Q: What does TASK give for an O vacancy with added N near the interface of amorphous Al2O3 on amorphous In3GaZn2O8 (0.6 Å into the amorphous In3GaZn2O8 from interface 2) (remark: one site in one model; shallow levels aren't counted; includes a wider rearrangement of the stack)?
A: The stable charge with the Fermi level at the VBM of amorphous In3GaZn2O8 is 3 e and the stable charge with the Fermi level at the CBM of amorphous In3GaZn2O8 is -1 e.

Task: estimate the HISS result for In-site Al near the a-HfO<sub>2</sub>/a-In<sub>3</sub>GaZn<sub>2</sub>O<sub>8</sub> interface (at a depth of 3.3 Å in amorphous In<sub>3</sub>GaZn<sub>2</sub>O<sub>8</sub> from interface 1) (remark: one site in one model; shallow levels aren't counted; includes a wider rearrangement of the stack).
Answer: stable charge with the Fermi level at the VBM of amorphous In3GaZn2O8 2 e and stable charge with the Fermi level at the CBM of amorphous In3GaZn2O8 0.00 e